Calculated properties

[rev-vdW-DF2] F transfer to the surface (RuF4* → RuF3* + F*) on the Al-terminated RuAl(100) slab with a preadsorbed I layer of 4.7 atoms nm⁻², 1.07 nm² cell (remark: this method missed its lab check on clean surfaces' barriers; the layer rearranges into a higher form than its reference, and a lower one may exist): activation barrier from the adsorbed reactant = 0.82 eV, reverse activation barrier from the separately adsorbed products = 1.72 eV, energy of the transition state less that on the clean surface, both relative to the gas = 1.63 eV